Calculated properties

Q: What does DFT-PBEsol give for cubic double perovskite Sr2AlNbO6 ((111)-plane biaxial strain: +2.25%) (remark: doubtful: the result may have an error that comes from the set-up or the analysis)?
A: The harmonic average of the effective mass of holes over crystal directions is 1.216 m0.

Q: What does PET-MAD-S 1.6 (machine-learned potential) give for PdGaCl6 [P-1]?
A: The lowest Γ-point phonon frequency excluding acoustic modes (imaginary reported as negative) is 82.40 cm⁻¹.

Task: estimate the DFT-r2SCAN result for Ba2YNbO6 [Fm-3m] (+2.4% biaxial strain in the (001) plane, other dimensions held).
Answer: total energy per atom referenced to zero strain 17.51 meV/atom and avg. in-plane stress (+ = tension) 7.635 GPa

Q: What does r2SCAN+rVV10 give for SnTaPt2Se8 [P2/m]?
A: The electronic density of states near the Fermi level (within about 0.4 eV) is 0.245 states/eV per atom, the Voigt–Reuss–Hill shear modulus is 20.46 GPa, the E_VRH is 51.87 GPa and the isotropic Poisson ratio (VRH) is 0.268.

Task: estimate the DFT-HSE06 result for La3Mg4Lu [P4/mmm] ((001)-plane biaxial strain: +1.5%).
Answer: cell volume per atom 30.5 Å^3/atom

Task: estimate the DFT-PBEsol result for Cs2Sr2PAs [P4mm] (-1.5% biaxial strain in the (001) plane).
Answer: total energy per atom referenced to zero strain 1.955 meV/atom and avg. in-plane stress (+ = tension) -0.523 GPa

Q: What does DFT-r2SCAN give for InCu5 [P-3m1]?
A: The electronic density of states near the Fermi level (within about 0.2 eV) is 0.268 states/eV per atom.

Q: What does mBEEF give for Y4PtNi3 [I4/mmm] (remark: doubtful: it includes the strain energy of another functional's geometry)?
A: The heat of formation is -0.62 eV/atom.